Calculated properties

## Bi2CuO4 in P4/ncc
HSE06 hybrid DFT results
computed band gap: 3.15 eV
experiment: band gap 1.75 eV